[optB86b-vdW on r2SCAN geometries] tungsten silicide (I4/mmm, no. 139), K_W defect, Δμ_i ≤ 0 and vacancy E_f ≥ 0 as the only bounds on the rich limits, no limits from other compounds (remark: not checked against measurements; may not be converged with the cell's size): heat of solution of bulk potassium at the W-rich limit = 7.31 eV, heat of solution of bulk potassium at the Si-rich limit = 6.39 eV
[r2SCAN+rVV10 on rescaled r2SCAN geometries] Ta4N3 (I4/mmm), interstitial H, most stable site, H next to 6 Ta, H taken from H2 gas (remark: not checked against measurements): solution energy E_sol excluding zero-point energy = -0.06 eV, ZPE-corrected solution energy (ZPE from r2SCAN) = -0.06 eV
[PBEsol on r2SCAN geometries] Ir interstitial in a-La2Si2O7, q = +1 e, Fermi level in mid-gap, arithmetic mean over the global-minimum sites of the cells (remark: not checked against measurements; a learned potential made the glass): solution energy with respect to elemental bulk Ir = 3.08 eV, E_sol vs. isolated Ir atom = -5.30 eV
[r²SCAN] TaN (P-6m2), Pt on N's site, rich limits set by the pure elements or spontaneous vacancies, ignoring other compounds (remark: not checked against measurements): heat of solution of bulk platinum at the Ta-rich limit = 7.61 eV, heat of solution of bulk platinum at the N-rich limit = 10.27 eV
[r²SCAN] tantalum nitride (Ta5N6) (P63/mcm, no. 193), Ga_Ta defect, lowest-energy inequivalent site (remark: not checked against measurements; the ideal crystal is unstable in this method): Ga impurity formation energy, referenced to bulk Ga and bulk Ta = 1.84 eV
[HSE06 on r2SCAN geometries] interstitial Ta atom in OSG (SiCOH) with two methyl groups per three Si atoms, q = +2 e, Fermi level in mid-gap, arithmetic mean over the global-minimum sites of the cells (remark: not checked against measurements; the glass is a bond-switching model): E_sol vs. isolated Ta atom = -2.61 eV
[PBEsol on r2SCAN geometries] Ta interstitial in a-W39Si23N38, starting positions at the largest voids, after relaxation, mean over sites (remark: not checked against measurements; a learned potential made the glass; the glass settled further at some sites): solution energy with respect to elemental bulk Ta = -0.93 eV
[RPBE on r2SCAN geometries] cobalt disilicide (Fm-3m, no. 225), Sc_Co defect, Δμ_i ≤ 0 and vacancy E_f ≥ 0 as the only bounds on the rich limits, no limits from other compounds (remark: not checked against measurements): heat of solution of bulk scandium at the Co-rich limit = 2.91 eV, heat of solution of bulk scandium at the Si-rich limit = 1.67 eV